Calculated properties

monoclinic gallium oxide, gallium vacancy, charge -1, spin 1, on the Ga site with 4 O at a mean 1.84 Å, about C2h symmetry, nucleus: Ga with 4 O at 1.82 to 1.86 Å, 4.28 Å from the atom with the most spin, mean of 2 alike by r²SCAN on HSE06 geometries (remark: the isotropic part lacks core polarization; in a test radical the isotropic part was over 25% off the all-electron value) → A_iso(⁶⁹Ga) -2.96 MHz, dipolar hyperfine coupling T(⁶⁹Ga) (A∥ = A_iso + 2T) 0.21 MHz
wurtzite GaN (space group P63mc), Ge on Ga's site next to a vacancy of Ga, charge 0, spin 1, about C1 symmetry, nucleus: Ga with 4 N at 1.92 to 1.95 Å, 1.92 Å from the atom with the most spin, the higher in isotropic coupling's size of 2 such by DD-PBE0 on HSE06 geometries (remark: the isotropic part lacks core polarization) → A_iso(⁶⁹Ga) -49.5 MHz, dipolar hyperfine coupling T(⁶⁹Ga) (A∥ = A_iso + 2T) 0.54 MHz